First-principles data

When rhombohedral MgAuScO<sub>3</sub> (R3m) is calculated with HSEsol, the calculated energy band gap is 3.1 eV.
When orthorhombic Ba<sub>35</sub>PtO<sub>36</sub> (Amm2) is calculated with r²SCAN0, the calculated energy band gap is 4.2 eV.
We ran r²SCAN+rVV10 on orthorhombic WF<sub>4</sub> (Immm) and found that its calculated energy band gap is 0.8 eV.
When orthorhombic Ag<sub>3</sub>SbS<sub>3</sub> (P2<sub>1</sub>2<sub>1</sub>2<sub>1</sub>) is calculated with HSE06, the calculated energy band gap is 2.1 eV. Experiment gives Ag3SbS3 (pyrargyrite, R3c) an optical gap of 1.93 eV (single crystal, 300 K, synthetic crystal, absorption edge).
We ran HSE06 on Be2Sn3Se3S3Cl4 (P-1) and found that its calculated energy band gap is 1.7 eV.
When Mo3OS5 (Cmc21) is calculated with HSE06, the calculated energy band gap is 1.5 eV.
When orthorhombic Ta<sub>3</sub>Co<sub>2</sub>Ir<sub>9</sub>Zn<sub>4</sub> (Cmmm) is calculated with r2SCAN, the calculated energy band gap is 0.0 eV.
When monoclinic Rb<sub>15</sub>In<sub>7</sub>Ir<sub>8</sub>O<sub>30</sub> (C2/m) is calculated with r2SCAN, the calculated energy band gap is 1.9 eV.